Computed values

Within r²SCAN+D3(BJ), ScNbSe2Te2 in P-6m2, #187 (in the YNbSe2Te2 lattice) is found to have a mean distance to the nearest neighbour of 2.771 Å and a mean distance from the Sc site to its 6 nearest neighbours of 2.699 Å.
Within DFT (PBE), WNiSi in Amm2, #38 (strained +1.5% in shear between [010] and [100]) is found to have a mean distance to the nearest neighbour of 2.423 Å, a shortest distance from W to its first shell of neighbours of 2.669 Å and a longest distance from W to its first shell of neighbours of 2.977 Å.
Within DFT (PBE), La4N3F3 in P2/m (-4.5% biaxial strain in the (001) plane, other dimensions held) is found to have a mean distance to the nearest neighbour of 2.392 Å, a shortest distance from La to its first shell of neighbours of 2.251 Å and a longest distance from La to its first shell of neighbours of 2.768 Å.
Within DFT (PBEsol), cubic AlP (+3% biaxial strain in (111), no Poisson relaxation) is found to have a mean distance to the nearest neighbour of 2.394 Å, a shortest distance from Al to its first shell of neighbours of 2.394 Å and a longest distance from Al to its first shell of neighbours of 2.424 Å.
Rb4PtPdF12 in R-3m, #166 (-2.4% biaxial strain in (0001), no Poisson relaxation) was studied in DFT (PBE), where its mean distance to the nearest neighbour equals 2.201 Å, its shortest distance from F to its first shell of neighbours equals 1.947 Å and its longest distance from F to its first shell of neighbours equals 1.967 Å.
Within DFT (r2SCAN), MoAs in I41md (on the lattice of TaAs) is found to have a mean distance to the nearest neighbour of 2.615 Å and a mean distance from the Mo site to its 6 nearest neighbours of 2.618 Å.
Within DFT (PBEsol), La2CuZrS6 in Fm-3m (on the lattice of La2CuTiS6) is found to have a mean distance to the nearest neighbour of 2.456 Å and a mean distance from the Zr site to its 6 nearest neighbours of 2.393 Å.
GeZrSi2O8 in I-4m2, #119 (in the HfZrSi2O8 lattice) was studied in DFT (PBEsol), where its mean distance to the nearest neighbour equals 1.728 Å and its mean distance from the Ge site to its 8 nearest neighbours equals 2.150 Å.
Within DFT (PBE), LaScO3 in C2/m (on the lattice of LaLuO3) is found to have a mean distance to the nearest neighbour of 2.189 Å and a mean distance from the Sc site to its 4 nearest neighbours of 2.080 Å.
Within DFT (r2SCAN), AgCuAl3 in Cm, #8 (+2.4% uniaxial deformation along [100], cell otherwise fixed) is found to have a mean distance to the nearest neighbour of 2.660 Å, a shortest distance from Cu to its first shell of neighbours of 2.625 Å and a longest distance from Cu to its first shell of neighbours of 2.976 Å.
MgB2ZrO6 in R-3, #148 (-2.25% biaxial strain in (0001), no Poisson relaxation) was studied in DFT (PBEsol), where its mean distance to the nearest neighbour equals 1.513 Å, its shortest distance from Zr to its first shell of neighbours equals 2.084 Å and its longest distance from Zr to its first shell of neighbours equals 2.084 Å.
NiIn4 in Ccce, #68 (+2% biaxial strain in (001), no Poisson relaxation) was studied in DFT (PBE), where its mean distance to the nearest neighbour equals 2.727 Å, its shortest distance from In to its first shell of neighbours equals 2.727 Å and its longest distance from In to its first shell of neighbours equals 3.193 Å.